{"formula": "Sr2ZnGeN(010)", "sg": "P2_1/m, No. 11", "case": "d_slab = 3.8 Å", "xc": "r2SCAN+D3(BJ)-ATM", "surface energy σ [J/m2]": 0.78}
{"formula": "Zn12Si5GeO24", "sg": "P1", "xc": "DFT-PBEsol", "E_form [eV per atom]": -2.01}
{"formula": "RbKMgSnTe4", "sg": "I222, No. 23", "xc": "DFT-PBEsol", "m_e* [mₑ]": 0.34}
{"formula": "ordered Sc0.4In0.2Al0.4N(010)", "sg": "Imm2, No. 44", "case": "d_slab = 4.4 Å", "xc": "HSE12", "valence band maximum below the vacuum level [eV]": 4.83}
{"formula": "ordered FeGa0.5Al0.5", "sg": "Fm-3m, No. 225", "case": "neutral Ga vacancy, 32-atom supercell, referenced to the pure elements", "xc": "PET-OMat-S (machine-learned potential)", "energy of formation [eV]": 1.75}
{"formula": "VWGe4(110)", "sg": "P4/mmm, No. 123", "case": "d_slab = 9.3 Å", "xc": "hybrid DFT (HSE06)", "remark": "doubtful: it includes the strain energy of another functional's geometry", "surface energy σ [J/m2]": 1.67}
{"formula": "Pt2BiSb", "sg": "P-6m2", "case": "neutral Pt interstitial, 32-atom cell, from the pure elements", "xc": "DFT-PBEsol", "energy of formation [eV]": 1.02}
{"formula": "Ti2W(010)", "sg": "P2_1/m, No. 11", "case": "d_slab = 11.2 Å", "xc": "DFT (r2SCAN)", "work function Φ [eV]": 4.38}
{"formula": "In10Sn4Bi", "sg": "I4/m, No. 87", "xc": "PET-MAD-S 1.6 (machine-learned potential)", "remark": "without LO-TO splitting", "highest optical phonon frequency at Γ [cm⁻¹]": 121}
{"formula": "BaTi4O6", "sg": "P4/mmm, No. 123", "case": "neutral Ti vacancy (5-fold site), 33-atom simulation cell", "xc": "hybrid DFT (HSE06)", "near-Fermi-level density of states (DOS, window half-width ≈ 0.4 eV) [states/eV per atom]": 0.225}
{"formula": "Zr2ZnIn", "sg": "P4/mmm, No. 123", "xc": "DFT (r2SCAN)", "cell length a [Å]": 3.081, "lattice constant c [Å]": 8.464}
{"formula": "Ti2Ru4PtAl3", "sg": "Cm", "xc": "HISS", "near-Fermi-level density of states (DOS, window half-width ≈ 0.4 eV) [states/eV per atom]": 0.253}
{"formula": "TiNbVIr", "sg": "F-43m, No. 216", "xc": "DFT (r2SCAN)", "near-Fermi-level density of states (DOS, window half-width ≈ 0.2 eV) [states/eV per atom]": 0.657, "Fermi velocity averaged over the Fermi surface [10⁵ m/s]": 4.211}
{"formula": "BaMg2Au(11-20)", "sg": "R3m, No. 160", "case": "d_slab = 9.6 Å", "xc": "HISS", "work function Φ [eV]": 2.86}
{"formula": "Cs3RbNa2As2", "sg": "P3m1", "xc": "DFT (r2SCAN)", "remark": "doubtful", "orientationally averaged effective hole mass (harmonic average) [mₑ]": 2.535}
{"formula": "KInSbH", "sg": "R3m", "xc": "DFT-PBEsol", "m_e* [mₑ]": 0.07}
{"formula": "YNbSn(100)", "sg": "P4/nmm, No. 129", "case": "d_slab = 8.3 Å", "xc": "hybrid DFT (HSE06)", "remark": "doubtful", "near-Fermi-level density of states (DOS, window half-width ≈ 0.2 eV) [states/eV per atom]": 0.447}
{"formula": "V5S8", "sg": "C2/m, No. 12", "case": "Bi replacing vanadium (site 1 of 3), 1 in every 10 substituted", "xc": "MACE-MPA-0 (machine-learned potential)", "substitution energy [eV]": 2.33}
{"formula": "Y6Bi2SbO6", "sg": "Fmmm, No. 69", "xc": "MS0", "near-Fermi-level density of states (DOS, window half-width ≈ 0.4 eV) [states/eV per atom]": 0.134}
{"formula": "Pd4Ag", "sg": "R-3m, No. 166", "case": "neutral Pd vacancy (next to 12 Pd), 35-atom simulation cell", "xc": "MS0", "near-Fermi-level density of states (DOS, window half-width ≈ 0.4 eV) [states/eV per atom]": 1.247}
{"formula": "Fe2Pd8Au(001)", "sg": "C2/m, No. 12", "case": "d_slab = 11.8 Å", "xc": "MACE-MPA-0 (machine-learned potential)", "surface energy σ [J/m2]": 1.76}
{"formula": "MnBi2S4", "sg": "P-1, No. 2", "xc": "MS0", "remark": "not the ground state", "largest atomic spin magnetic moment [μB]": 4.445}
{"formula": "Co2Hf3Si4(110)", "sg": "C2/m, No. 12", "case": "d_slab = 10.7 Å", "xc": "hybrid DFT (HSE06)", "work function Φ [eV]": 3.71}
{"formula": "Cu3Sn", "sg": "P6_3/mmc, No. 194", "case": "Mo replacing Sn, 1 in every 6 substituted", "xc": "DFT (r2SCAN)", "cell length a [Å]": 5.437, "lattice constant c [Å]": 4.317, "average nearest-neighbor distance at the 12-coordinate dopant site [Å]": 2.656, "volumetric strain based on volume per atom [%]": -1.605}
{"formula": "Y5ScAl4", "sg": "P4/mmm, No. 123", "xc": "BEEF-vdW", "near-Fermi-level density of states (DOS, window half-width ≈ 0.2 eV) [states/eV per atom]": 0.684}
{"formula": "BaZn2Sb2(10-11)", "sg": "P-3m1, No. 164", "case": "d_slab = 10.5 Å", "xc": "MGGAC", "calculated minimum direct energy gap [eV]": 1.081}
{"formula": "Fe2NiB", "sg": "Pnma, No. 62", "xc": "DFT (LDA)", "magnetic moment per atom [μB per atom]": 0.93}
{"formula": "Y6Si2SbTe3", "sg": "P-1, No. 2", "case": "Ge replacing Si, 1 in every 6 substituted", "xc": "PET-OMAD-S (machine-learned potential)", "substitution energy [eV]": -0.38}
{"formula": "Ca4MgSe5", "sg": "R-3m, No. 166", "case": "neutral Se vacancy (site 3 of 3), 40-atom supercell, referenced to the pure elements", "xc": "r2SCAN+D3(BJ)-ATM+SOC", "remark": "doubtful: it includes the strain energy of another functional's geometry", "energy of formation [eV]": 5.03}
{"formula": "Pb2CdS2Se", "sg": "I4/mmm", "xc": "GAM", "E_form [eV per atom]": -0.40}
{"formula": "Sr3Au4Al2", "sg": "C2/m", "case": "(010) surface, 9.1 Å film", "xc": "hybrid DFT (HSE06)", "work function Φ [eV]": 3.17}
{"formula": "MgSn2O3", "sg": "C2/m, No. 12", "xc": "DFT (r2SCAN)", "cell length a [Å]": 9.918, "cell length b [Å]": 5.412, "lattice constant c [Å]": 8.240, "ρ [g/cm^3]": 5.009, "average nearest-neighbor distance [Å]": 2.067, "β (conventional cell) [°]": 111.8}